Simulation summary

At the r²SCAN level, AgIn (space group Pm3̄m, #221) (remark: doubtful) shows an average Fermi velocity of 12.80 10⁵ m/s.
At the PBEsol+U level, NaAgCuF₄ (space group Pc, #7) (remark: doubtful) shows a m_h* (harmonic average over directions) of 4.629 m_0.
According to MACE-MPA-0 (machine-learned potential), Sc₂BiAlO₆ (space group R3, #146) has a C44 of 60.15 GPa, a Poisson's ratio from the Hill-averaged bulk and shear moduli of 0.326, a longitudinal sound velocity v_l (polycrystalline) of 6.430 km s⁻¹, a v_t (polycrystal) of 3.266 km s⁻¹ and a Debye temperature from elastic wave velocities of 472.5 K.
According to rev-vdW-DF2, AlB2-type ScB2 (space group P6/mmm) has a C13 of 71.07 GPa, a C33 of 371.2 GPa, a C44 of 187.5 GPa, a Poisson's ratio from the Hill-averaged bulk and shear moduli of 0.119, a longitudinal sound velocity v_l (polycrystalline) of 11.07 km s⁻¹ and a v_t (polycrystal) of 7.279 km s⁻¹.
According to PET-MAD-S 1.6 (machine-learned potential), HfNbTi₂Si₄ (space group Pmmm, #47) (at 7.5 gigapascals) has a mean atomic volume of 14.7 Å³ per atom.
According to PBE+D3(BJ), NbTaTe₄ (space group R3m, #160) (at 1.5 gigapascals) has a mean atomic volume of 24.7 Å³ per atom.
At the PET-OMat-S (machine-learned potential) level, TiOF₂ (space group P4/mmm, #123) shows a mean atomic volume of 14.4 Å³ per atom.
According to PBEsol, PtCuAl₄ (space group P4/mmm, #123) (remark: doubtful: the k-mesh, or the interpolation on it, may be too coarse) has a DOS within ~0.2 eV of E_F of 0.363 states/eV per atom.